Ta4WC2N3 (Cm, No. 8), N_C[0] center (site 2 of 2), simulation box of 30 atoms by r²SCAN → density of states N(E) averaged over approximately EF ± 0.4 eV 0.275 states/eV per atom
Hf3Ge2 (P4/mbm, No. 127), Au_Ge center, substituted fraction x = 1/12 by TM → density of states N(E) averaged over approximately EF ± 0.4 eV 0.688 states/eV per atom
Ta2CN (P-6m2, No. 187) by HSE06 → density of states N(E) averaged over approximately EF ± 0.4 eV 0.399 states/eV per atom
LaPt4In (F-43m, No. 216) by r2SCAN+rVV10 → density of states N(E) averaged over approximately EF ± 0.4 eV 0.419 states/eV per atom